First-principles data

Molybdenum incorporated on the silicon sublattice (Mo<sub>Si</sub>) in 3C-SiC in F-43m, #216 (3C polytype, charge +1, spin 1/2, about D2d symmetry, nucleus: Si with 4 C at 1.88 to 1.89 Å, 4.36 Å from the atom with the most spin, mean of 4 alike) was studied in HSE, where its atomic spin population (Voronoi partitioning) equals 0.000 electrons.
Mercury incorporated on the hafnium sublattice (Hg<sub>Hf</sub>) in monoclinic HfO<sub>2</sub> (charge -1, spin 1/2, about C1 symmetry, nucleus: Hg with 6 O at 2.12 to 2.40 Å, part of the defect, 2.21 Å from the atom with the most spin) was studied in DD-PBE0 on HSE06 geometries, where its atomic spin population (Voronoi partitioning) equals 0.196 electrons.